Task: estimate the LDA result for a neutral As-on-P antisite (site 3 of 3) in monoclinic Ga3Al3P5As (P2, No. 3) (24-atom cell).
Answer: calculated maximum gap around the Fermi energy 1.339 eV and calculated gap between the highest occupied and lowest unoccupied levels 1.339 eV